Formula; Space group; Functional; Result
Pd4Pt5Zn2; C2/m; DFT-r2SCAN; ρλ figure of merit along the worst transport axis 18.7 ×10⁻¹⁶ Ω m²
Hf2CoZn; P4/mmm; DFT-r2SCAN; "optical reflectivity R at 450 nm 49 %; optical reflectivity R at 550 nm 48 %; optical reflectivity R at 633 nm 53 %; optical reflectivity R at 650 nm 54 %"
rhombohedral rubidium potassium mercury phosphide Rb₂K₂HgP₂; R3̄m; r2SCAN+rVV10; "first-neighbor distance r(Hg–P) 2.38 Å; first-neighbor distance r(Rb–P) 3.38 Å; first-neighbor distance r(K–P) 3.40 Å"
monoclinic titanium vanadium oxide TiVO₄; C2/m; r2SCAN+U; elastic constant C46 -4.7 GPa
orthorhombic yttrium molybdenum boride Y₃MoB₇; Cmcm; DFT-r2SCAN; "B–B nearest-neighbor distance 1.80 Å; first-neighbor distance r(Mo–B) 2.33 Å; first-neighbor distance r(Y–B) 2.64 Å"
MnCoPtGa; F-43m; DFT-r2SCAN; "mean atoms-in-molecules (AIM) basin volume for Mn 10.1 Å^3; mean atoms-in-molecules (AIM) basin volume for Co 12.1 Å^3; mean atoms-in-molecules (AIM) basin volume for Pt 19.9 Å^3; mean atoms-in-molecules (AIM) basin volume for Ga 11.4 Å^3"
WRu3; I4/mmm; DFT-r2SCAN; "CIELAB lightness 86; a* 0.00; b* 3; C* 3"
Pr2RhNpO8; P-1; DFT-r2SCAN; "hole mass 12° off the (010) normal 2.5 m0; m*_h (17° off [101]) 6.5 m0; m*_h (11° off [101̄]) 20 m0"